Computed values

Q: What does r²SCAN+rVV10 give for neutral Li at an interstitial site (Li_i) in orthorhombic ordered Si0.5Sn0.5 (Fmmm, orthorhombic) (48-atom cell)?
A: The density of states within about 0.4 eV of the Fermi level is 0.171 states/eV per atom.

Task: estimate the OFR2 result for orthorhombic TaRuP (Pnma, orthorhombic).
Answer: density of states within about 0.4 eV of the Fermi level 0.339 states/eV per atom

Task: estimate the r2SCAN result for a C-on-Sn substitution (C_Sn) in cubic ordered Sn0.375Ge0.625 (P-43m, cubic) (8.33% C).
Answer: density of states within about 0.4 eV of the Fermi level 0.066 states/eV per atom

Q: What does r²SCAN+D3(BJ)-ATM give for Sr4HfTi3O11 (Pm)?
A: The density of states within about 0.4 eV of the Fermi level is 0.214 states/eV per atom, the spin polarisation near the Fermi level is 46.95 % and the largest spin moment on one atom is 0.471 μB.

Q: What does HSE06 give for rhombohedral Ti5Ta3C4 (R3m, rhombohedral)?
A: The density of states within about 0.4 eV of the Fermi level is 0.450 states/eV per atom.

Q: What does PBEsol give for Co2AgCu (Cm)?
A: The density of states within about 0.4 eV of the Fermi level is 0.697 states/eV per atom, the spin polarisation near the Fermi level is -54.17 % and the largest spin moment on one atom is 1.697 μB.

Task: estimate the r²SCAN+rVV10+SOC result for orthorhombic Ba2CuO3 (Immm, orthorhombic).
Answer: density of states within about 0.4 eV of the Fermi level 0.125 states/eV per atom

Q: What does MGGAC give for a neutral Ar interstitial in Zr2Mo3Si4 (P21/c) (36-atom cell)?
A: The density of states within about 0.4 eV of the Fermi level is 0.508 states/eV per atom.

Q: What does r2SCAN give for a S-on-O substitution (S_O) (4-fold site) in orthorhombic lead dioxide (Pnma, orthorhombic) (6.25% S) (remark: doubtful: the average over energy may be far from the value at the Fermi level itself, and can even change the other way)?
A: The density of states within about 0.4 eV of the Fermi level is 0.250 states/eV per atom.

Q: What does r²SCAN+D3(BJ) give for Ce substituting for Ti in ZrTiSe4 (P2/m) (1 in 4) (remark: doubtful: the average over energy may be far from the value at the Fermi level itself, and can even change the other way)?
A: The density of states within about 0.4 eV of the Fermi level is 0.322 states/eV per atom.

Task: estimate the PBEsol result for an Au-on-Cu substitution (Au_Cu) (site 1 of 2) in monoclinic PdNi4Cu3 (P2/c, monoclinic) (1 in 12).
Answer: density of states within about 0.4 eV of the Fermi level 1.232 states/eV per atom, spin polarisation near the Fermi level -44.05 %, net spin moment of the cell 7.774 μB and largest spin moment on one atom 0.507 μB

Task: estimate the HSE06 result for Zr3Ta4C7 (Cm).
Answer: density of states within about 0.4 eV of the Fermi level 0.218 states/eV per atom

Q: What does LDA give for a Zn-on-Ge substitution (Zn_Ge) in cubic Fe3Ge (Pm-3m, cubic) (25% Zn)?
A: The density of states within about 0.4 eV of the Fermi level is 0.784 states/eV per atom, the spin polarisation near the Fermi level is -49.37 %, the net spin moment of the cell is 26.72 μB and the largest spin moment on one atom is 2.270 μB.

Q: What does HSE06 give for a neutral Ir-site vacancy (V_Ir) (site 3 of 4) in tetragonal W2Ir9Pt (P4/mmm, tetragonal) (48-atom cell)?
A: The density of states within about 0.4 eV of the Fermi level is 0.483 states/eV per atom.

Task: estimate the r2SCAN result for rhombohedral ordered Al0.5Ga0.5 (R-3m, rhombohedral) (under -1.5% of biaxial strain in the (0001) plane ({111} on the underlying cubic axes)) (remark: doubtful).
Answer: density of states within about 0.4 eV of the Fermi level 0.372 states/eV per atom

Task: estimate the PBEsol result for monoclinic VB3 (C2/m, monoclinic).
Answer: density of states within about 0.4 eV of the Fermi level 0.185 states/eV per atom, shear modulus (Hill average) 249.2 GPa, Young's modulus (Hill average) 576.2 GPa, Poisson's ratio (Hill average) 0.156, longitudinal speed of sound in a polycrystal 11.59 km/s and transverse speed of sound in a polycrystal 7.402 km/s

Task: estimate the r2SCAN result for a Hf-on-Ti substitution (Hf_Ti) (site 1 of 3) in monoclinic Li3Ti4O8 (C2/m, monoclinic) (12.5% Hf).
Answer: density of states within about 0.4 eV of the Fermi level 0.253 states/eV per atom

Task: estimate the r²SCAN+D3(BJ) result for tetragonal Sr2FeO3Br (P4/nmm, tetragonal).
Answer: density of states within about 0.4 eV of the Fermi level 0.110 states/eV per atom and largest spin moment on one atom 3.999 μB

Task: estimate the BEEF-vdW result for a La-on-Y substitution (La_Y) (15-fold site) in hexagonal Y5Sn3 (P6_3/mcm, hexagonal) (1 in 20).
Answer: density of states within about 0.4 eV of the Fermi level 0.730 states/eV per atom

Task: estimate the BEEF-vdW result for WMo2VSe8 (P3m1).
Answer: density of states within about 0.4 eV of the Fermi level 0.174 states/eV per atom, spin polarisation near the Fermi level -20.80 % and largest spin moment on one atom 1.008 μB

Q: What does PBEsol give for a Bi-on-Ti substitution (Bi_Ti) in Ti2GaC MAX phase (P6_3/mmc, hexagonal) (1 in 16)?
A: The density of states within about 0.4 eV of the Fermi level is 0.398 states/eV per atom.

Q: What does PBEsol give for a Si-on-vanadium substitution (Si_V) in D022 vanadium trialuminide (1 in 9)?
A: The density of states within about 0.4 eV of the Fermi level is 0.472 states/eV per atom.

Q: What does BLYP give for Mn substituting for Cu in Ni2CuAl3 (P4/mmm) (1 in 4)?
A: The density of states within about 0.4 eV of the Fermi level is 0.404 states/eV per atom, the spin polarisation near the Fermi level is -3.39 % and the largest spin moment on one atom is 1.590 μB.

Q: What does SOGGA give for a neutral Pt-site vacancy (V_Pt) in orthorhombic Sc4PtAu3 (Pmmm, orthorhombic) (32-atom cell)?
A: The density of states within about 0.4 eV of the Fermi level is 0.799 states/eV per atom.